First-principles data

Compound; Space group; Functional; Result
FeCo2In4; I4/mmm; HISS; "density of states within about 0.4 eV of the Fermi level 0.260 states/eV per atom; spin polarisation near the Fermi level -0.34 %; largest spin moment on one atom 2.984 μB"
orthorhombic NiGe; -; r²SCAN+rVV10; density of states within about 0.4 eV of the Fermi level 0.302 states/eV per atom